First-principles data

AcSb3S6 (space group P21/m), 121Sb Mössbauer spectrum | r2SCAN+rVV10 | average isomer shift relative to InSb: -6.21 mm/s
SnBi3Sb4 (space group Amm2), 121Sb Mössbauer spectrum | r2SCAN+rVV10 | average isomer shift relative to InSb: -1.87 mm/s
SrSbSe3 (space group P2_12_12_1), 121Sb Mössbauer spectrum | r2SCAN+rVV10 | average isomer shift relative to InSb: -5.69 mm/s
Mg5Sb4 (space group Cmce), 121Sb Mössbauer spectrum | DFT-r2SCAN | average isomer shift relative to InSb: 0.19 mm/s
Y2ScZrSb4 (space group P2/m), 121Sb Mössbauer spectrum | r2SCAN+rVV10 | average isomer shift relative to InSb: 1.48 mm/s
Cs2Sb4S7 (space group P21/c), 121Sb Mössbauer spectrum | r2SCAN+rVV10 | average isomer shift relative to InSb: -3.78 mm/s
Ba2NiSb2 (space group C2/m), 121Sb Mössbauer spectrum | r2SCAN+rVV10 | average isomer shift relative to InSb: 0.90 mm/s
RuRhSb6 (space group C2/m), 121Sb Mössbauer spectrum | r2SCAN+rVV10 | average isomer shift relative to InSb: -0.51 mm/s